Computed values

[one-shot HSE06 on r²SCAN+rVV10 orbitals and geometries] a free-standing (001) film of 5 cation layers cut from tetragonal (P42/nmc) HfO2, indexed on a 3.6 × 3.6 × 5.2 Å cell, bare (remark: not checked against measurements; it may have no barrier to the lower form; only metastable): surface energy (mean of both faces) = 1.3 J/m², energy relative to the bulk monoclinic (P21/c) phase = 578.1 meV per cation